Calculated properties

When an interfacial Si dangling bond (C₃ back-bonds) at nitrided SiO$_{2}$ on polar 4H-SiC (0.7 Å into the 4H-SiC from interface 1, the Si face, (0001), of 4H-SiC against nitrided SiO2, total charge 0, reaction: Si• + HF → Si-F + H) is calculated with r2SCAN (remark: one path at one site in one model; the reactants have a lower arrangement; the products have a lower arrangement; not checked against measurements), the energy of the final state relative to the initial state is -0.11 eV.
When ordinary Zn–O bond in the vicinity of the interface of amorphous SiO$_{2}$ on amorphous InGaZnO$_{4}$ (0.6 Å into the amorphous SiO2 from interface 1, total charge 0, reaction: among the atoms of Zn-O + NH3, a step that breaks In-O, In-O, Zn-O, Zn-O, Zn-O, Si-N and N-H and forms In-O, Zn-N, Zn-O, Zn-N and O-H) is calculated with HSE06 (remark: one path at one site in one model; may include a change elsewhere in the stack; not checked against measurements), the energy of the final state relative to the initial state is 2.43 eV.
We ran LC-ωPBE on a Si dangling bond (backed by two O and one Si) near the interface of SiO2 on Si(110) (1.4 Å into the amorphous SiO2 from interface 1, total charge 0, reaction: Si• + H2O → Si-OH + H) (remark: one path at one site in one model; the released atom ends up bonded, not free; an end point may not be fully relaxed; the path dips below its start; not checked against measurements) and found that its energy of the final state relative to the initial state is -0.50 eV.
We ran HISS on near-interface V_O, monoclinic HfO$_{2}$(001) on amorphous SiO$_{2}$ (0.6 Å into the amorphous SiO2 from interface 1, total charge 0, reaction: the O vacancy + H2 → 2 H on its cations) (remark: one path at one site in one model; not checked against measurements) and found that its energy of the final state relative to the initial state is -1.71 eV.